Simulation summary

According to HSE06, Al2Si2O5(OH)4 [P1] has a calculated direct band gap of 7.17 eV.
According to r2SCAN+rVV10, tetragonal cesium cobalt oxide (CsCoO₂) [I4̄2d] has an average volume per atom of 17.2 A^3/atom.
At the HSE06 level, LiCuS [R3] shows a formation energy of -0.86 eV per atom.
At the r2SCAN+U level, orthorhombic barium iron oxide (Ba₃Fe₂O₇) [Cmce] shows an average volume per atom of 14.1 A^3/atom.